Calculated properties

compound	space group	system	functional	result
Al3InLi12Sb8	P-4, No. 81	-	r2SCAN+rVV10	formation enthalpy -0.58 eV/atom
GeSiO4	P3121	-	DFT-HSE06	computed minimum direct energy gap 6.61 eV
KScO2	R-3m	-	DFT-r2SCAN	K_0 109 GPa
Cu2SiO3	Pnma, No. 62	-	DFT-HSE06	computed minimum direct energy gap 2.94 eV
Ta2NaN3	P63/mmc, No. 194	-	DFT-r2SCAN	atomic volume 11.4 Å³/atom
Sn2HfY2Pb6Te13(30-1)	P-1, No. 2	-	r2SCAN+rVV10	surface formation energy 0.36 J m⁻²
SrGeO3	Pm-3m	(110) surface	DFT-r2SCAN	surface formation energy 1.28 J m⁻²
CuMgBeAlS4	Pc	Ni on Cu's site	the study of a defect (r2SCAN, along one configuration coordinate)	defect electron-phonon coupling strength (Huang-Rhys S) 20.2; width of the acceptor-related luminescence band at room temperature 0.44 eV